Simulation summary

We ran PBE on the (101) surface of RuNiSi4 (P4/mmm) (9.6 Å film) and found that its γ_surf is 1.16 J/m². We ran PBE on a neutral P-on-In antisite (PIn) (site 1 of 6) in In₃PAsSb (No. 6) (cell size N_atoms = 24) and found that its mean outward displacement of first-shell atoms from the defect site is -0.110 Å and its maximum atomic displacement in the host lattice is 0.151 Å. When La2YScO6 (Cm) is calculated with LDA, the calculated E_g (direct) is 3.478 eV. We ran vdW-DF-C09 on Ni2GaBi (Pmn21) (remark: doubtful: it includes the strain energy of another functional's geometry) and found that its E_f is -0.06 eV per atom. We ran PW91 on a neutral vacant S site (Va_S) (6-fold site) in V₃S₄ (trivanadium tetrasulfide) (No. 176) (cell size N_atoms = 28) and found that its mean density of states in a window of roughly ±0.4 eV centred on E_F is 0.612 states/eV per atom. When the (001) surface of α-cristobalite silicon dioxide (No. 92) (7.1 Å thick layer) is calculated with SevenNet-l3i5 (machine-learned potential), the γ_surf is 1.90 J/m². Measurements on SiO2 (phase not stated) find a mean surface energy of 0.287 J/m². When a neutral Ta vacancy in HfTa2Mo2C5 (C2/m) (30-atom cell, from the pure elements) is calculated with PET-MAD-S 1.6 (machine-learned potential), the E_form is 3.88 eV. When the (101̄0) surface of TiPdGe (No. 189) (9.5 Å thick layer) is calculated with PBEsol, the average nearest-neighbor distance is 2.534 Å, the height difference between the highest and lowest nuclei in the film is 8.155 Å and the shortest nearest-neighbor distance is 2.417 Å.